Computed values

Q: What does PBEsol give for rhombohedral CoPdMn$_{2}$ (space group R$\bar{3}$m, rhombohedral)?
A: The ρ$_{calc}$ is 9.002 g cm⁻³, the avg. NN distance r$_{NN}$ is 2.484 Å, the cell length a is 2.707 Å, the c-axis length is 24.00 Å and the average distance from Mn to its 12 nearest neighbors is 2.623 Å.

Task: estimate the r2SCAN result for tetragonal SrPt$_{3}$C (space group P4mm, tetragonal).
Answer: ρ$_{calc}$ 13.98 g cm⁻³, avg. NN distance r$_{NN}$ 2.256 Å, cell length a 4.023 Å, c-axis length 5.028 Å and average distance from C to its 5 nearest neighbors 2.148 Å

Q: What does r2SCAN give for orthorhombic CdRu$_{2}$P (space group Cmcm, orthorhombic)?
A: The ρ$_{calc}$ is 9.389 g cm⁻³, the avg. NN distance r$_{NN}$ is 2.440 Å, the cell length a is 3.073 Å, the cell parameter along the b axis is 13.19 Å, the c-axis length is 6.030 Å and the average distance from Cd to its 13 nearest neighbors is 2.992 Å.

Q: What does r2SCAN give for MoRu2Si2Ta (space group #25) (2:2 superlattice)?
A: The ρ$_{calc}$ is 10.35 g cm⁻³, the avg. NN distance r$_{NN}$ is 2.527 Å, the cell length a is 2.846 Å, the cell parameter along the b axis is 4.170 Å, the c-axis length is 14.46 Å and the average distance from Mo to its 14 nearest neighbors is 2.793 Å.

Q: What does r2SCAN give for hexagonal AgAu$_{6}$In (space group P$\bar{6}$m2, hexagonal)?
A: The ρ$_{calc}$ is 16.27 g cm⁻³, the avg. NN distance r$_{NN}$ is 2.919 Å, the cell length a is 5.856 Å, the c-axis length is 4.827 Å and the average distance from Au to its 12 nearest neighbors is 2.937 Å.

Q: What does r2SCAN give for tetragonal NiSiGe (space group P4/nmm, tetragonal) (1/1 superlattice)?
A: The ρ$_{calc}$ is 6.246 g cm⁻³, the avg. NN distance r$_{NN}$ is 2.377 Å, the cell length a is 3.901 Å, the c-axis length is 5.569 Å, the average distance from Si to its 4 nearest neighbors is 2.336 Å and the average distance from Ge to its 4 nearest neighbors is 2.460 Å.

Q: What does r2SCAN give for monoclinic ordered Rb$_{0.5}$K$_{0.5}$O (space group C2/m, monoclinic) (2/2 superlattice)?
A: The ρ$_{calc}$ is 3.177 g cm⁻³, the avg. NN distance r$_{NN}$ is 2.128 Å, the cell length a is 7.146 Å, the cell parameter along the b axis is 6.906 Å, the c-axis length is 13.26 Å and the β (conventional cell) is 90.05 degrees.

Q: What does PBEsol give for monoclinic CrTi$_{2}$HfC$_{4}$ (space group Cm, monoclinic)?
A: The ρ$_{calc}$ is 7.731 g cm⁻³, the avg. NN distance r$_{NN}$ is 2.107 Å, the cell length a is 10.09 Å, the cell parameter along the b axis is 3.062 Å, the c-axis length is 5.280 Å and the β (conventional cell) is 99.71 degrees.